Calculated properties

formula & system & theory & remark & result \\
\hline
a-Si$_{3}$N$_{4}$ with an areal density of 4.3 per nm² for NH$_{2}$ and 4.3 per nm² for NH & reaction [C5H7O2]* + Hf(NEtMe)4 → NEtMe* + [C5H7O2]Hf(NEtMe)3 (Hf(NEtMe)4 = tetrakis(ethylmethylamido)hafnium) at a full inhibitor layer of acetylacetone (enol) (bound by Hacac + NH2* → C5H7O2* + NH3; 3.4 per nm²), less one molecule per cell,, supercell area of 1.16 nm² & optB88-vdW//r2SCAN+rVV10 & not checked against measurements; crowded by its periodic images; from a constrained structure, not a true saddle; its edge-sharing tetrahedra may be unusually reactive; one patch of a glass that a learned potential made; the slab has a lower form & activation barrier (from the adsorbed state) 3.97 eV \\
clean Ru(0001) & reaction NMe2* + H* → HNMe2 (ligand's removal by adsorbed hydrogen; following HNMe2 → NMe2* + H*), surface supercell of 1.01 nm² & r2SCAN+rVV10 & not checked against measurements & activation barrier 1.50 eV; reverse barrier (from the adsorbed products) 1.21 eV; overall barrier (largest rise from any state to a later one, desorption included) 1.89 eV \\